First-principles data

Compound, Case, Functional, Remark, Result
4H-SiC, "(As_{Si}–C_{Si}) defect complex, 4H polytype, charge +1, on the Si site with 4 C at 1.88 to 1.89 Å, atom: C with 4 C at 1.67 to 1.68 Å, part of the defect", PBEsol ΔSCF on r²SCAN geometries, such values missed their lab check, ΔEB(C 1s) relative to the perfect-crystal C site average 3.74 eV
CoCl2 on Co/Si-terminated CoSi(100) in the presence of preadsorbed silicon (13.7 × 10¹⁴ atoms/cm²), lateral cell area: 1.17 nm², rev-vdW-DF2, it may split as it lands, shortest Co–Si bond length between adsorbate and surface 2.25 Å; d_min(Co_ads-Co_surf) 2.62 Å; shortest Cl–Si bond length between adsorbate and surface 2.21 Å; longest Co–Cl bond in the adsorbed species 2.53 Å